1. Mn4CuAl5 (space group P4/mmm, #123): PBEsol+DMFT largest lasting moment of a d shell in the paramagnet 2.514 μB, largest instantaneous moment of a d shell 2.932 μB
2. Rh3Pb (space group Fmmm): PBEsol+DMFT largest lasting moment of a d shell in the paramagnet 0.254 μB, largest instantaneous moment of a d shell 1.265 μB, mass enhancement of the quasiparticles 1.283
3. C40 CrSi2 (space group P6222, #180): PBEsol+DMFT largest lasting moment of a d shell in the paramagnet 0.033 μB, largest instantaneous moment of a d shell 1.817 μB
4. ordered Zr0.25Ti0.75Zn2 (space group P3m1, #156), Cu dopant on a Zn site (site 1 of 4), 1 in 24: PBEsol+DMFT largest lasting moment of a d shell in the paramagnet 1.006 μB, largest instantaneous moment of a d shell 1.932 μB
5. CoCrP2 (space group P21/m, #11), (010) surface, 10.7 Å film: PBEsol+DMFT largest lasting moment of a d shell in the paramagnet 1.497 μB, largest instantaneous moment of a d shell 2.419 μB
6. PdPtSb2 (space group P-3m1, #164), (10-10) surface, 3.6 Å film: PBEsol+DMFT largest lasting moment of a d shell in the paramagnet 0.016 μB, largest instantaneous moment of a d shell 0.700 μB, mass enhancement of the quasiparticles 1.005
7. HfMn4As2 (space group P42/mnm, #136), (100) surface, 6.9 Å film: PBEsol+DMFT largest lasting moment of a d shell in the paramagnet 3.572 μB, largest instantaneous moment of a d shell 3.727 μB
8. MnRh2Al (space group Fm-3m), (110) surface, 4.2 Å film: PBEsol+DMFT largest lasting moment of a d shell in the paramagnet 4.051 μB, largest instantaneous moment of a d shell 4.141 μB
9. MgHfZr6 (space group P4/mmm, #123), Ti dopant on a Zr site (next to 4 Hf and 8 Zr), 1 in 24: PBEsol+DMFT largest lasting moment of a d shell in the paramagnet 0.217 μB, largest instantaneous moment of a d shell 1.640 μB
10. MnHfAs2O8 (space group I-4m2, #119), neutral missing O atom (3-fold site), 36-atom cell: PBEsol+DMFT (remark: not the ground state) largest lasting moment of a d shell in the paramagnet 4.863 μB, largest instantaneous moment of a d shell 4.877 μB
11. V4Mo3Co (space group P4/mmm), W substituting for Mo (8-fold site), 1 in 12: PBEsol+DMFT largest lasting moment of a d shell in the paramagnet 0.518 μB, largest instantaneous moment of a d shell 1.882 μB
12. CoNi3Cu2 (space group P4mm, #99): PBEsol+DMFT largest lasting moment of a d shell in the paramagnet 1.226 μB, largest instantaneous moment of a d shell 1.728 μB, mass enhancement of the quasiparticles 2.652
13. La2Zn3MnGe4 (space group P-4m2, #115): PBEsol+DMFT largest lasting moment of a d shell in the paramagnet 3.400 μB, largest instantaneous moment of a d shell 3.560 μB
14. WRh (space group P4/mmm, #123): PBEsol+DMFT largest lasting moment of a d shell in the paramagnet 0.044 μB, largest instantaneous moment of a d shell 1.266 μB, mass enhancement of the quasiparticles 1.042
15. ReFe (space group Pmma, #51): PBEsol+DMFT largest lasting moment of a d shell in the paramagnet 0.291 μB, largest instantaneous moment of a d shell 1.793 μB, mass enhancement of the quasiparticles 1.329
16. VS2N3Br2 (space group P-1, #2), neutral antisite S on the N sublattice (site 2 of 3), 32-atom cell: PBEsol+DMFT largest lasting moment of a d shell in the paramagnet 1.185 μB, largest instantaneous moment of a d shell 1.882 μB